First-principles data

| compound | space group | case | method | remark | result |
|---|---|---|---|---|---|
| cubic RaSrCaFeS6 | F-43m, No. 216 | - | DFT-r2SCAN | - | volume 23.9 Å³ per atom |
| trigonal HfZrNbN3 | P3m1, No. 156 | on the lattice of HfTiNbN3 | DFT-PBEsol | - | density of states within about 0.2 eV of the Fermi level 0.317 states/eV per atom |
| triclinic C4H12F4O2Se2Sn2 | P-1, No. 2 | - | r²SCAN+D3(BJ) | - | hole mass (harmonic mean over directions) 2.312 m_e |
| rhombohedral NiAlAsSe | R3m, No. 160 | on the lattice of ZnAlAsSe | DFT-r2SCAN | - | computed band gap 0.00 eV |
| tetragonal VCoGe | P42/mmc, No. 131 | - | DFT-r2SCAN | - | energy relative to the F-43m order 294.2 meV/atom |
| rhombohedral IrPd2AgO6 | R3, No. 146 | - | SevenNet-0 (machine-learned potential) | - | shear modulus (Hill average) 22.99 GPa; Young's modulus (Hill average) 65.07 GPa; elastic constant C11 194.6 GPa; elastic constant C12 142.1 GPa; elastic constant C13 104.7 GPa; elastic constant C33 126.1 GPa |
| orthorhombic ScTiRu | Pmmm, No. 47 | - | DFT-r2SCAN | - | volume 17.1 Å³ per atom |
| rhombohedral In6WO12 | R-3, No. 148 | +0.75% biaxial strain in the (11-20) plane | DFT-r2SCAN | - | computed band gap 2.58 eV |
| orthorhombic Li2AgP | Cmcm, No. 63 | - | PET-OMAD-S (machine-learned potential) | - | lowest optical phonon at the zone centre (negative if imaginary) 37.73 cm⁻¹ |
| trigonal MgAt2 | P-3m1, No. 164 | - | r²SCAN+D3(BJ) | - | formation energy -1.23 eV per atom |
| tetragonal Pb2HfTiO6 | P4/mmm, No. 123 | P4/mmm order with 33% unlike pairs | DFT-r2SCAN | - | energy relative to the Fm-3m order 14.36 meV/atom |
| tetragonal Ca2HfTiO6 | I4/m, No. 87 | +0.8% uniaxial strain along [100] | DFT-PBEsol | - | energy relative to the unstrained cell 0.435 meV/atom; uniaxial stress, positive in tension 1.688 GPa |
| Li7TaO6 | R3 | - | LMBJ | doubtful | hole mass (harmonic mean over directions) 1.899 m_e |
| BaSrMnO4 | I4mm | - | vdW-DF | doubtful | electron effective mass 0.39 electron masses |
| monoclinic C29H23OP | Cc, No. 9 | at 2 GPa | rVV10 | without LO-TO splitting | highest zone-center phonon 3184 cm⁻¹ |
| triclinic C10HgMn2O10 | P-1, No. 2 | - | r²SCAN+rVV10 | - | longest distance from O to its first shell of neighbours 1.148 Å |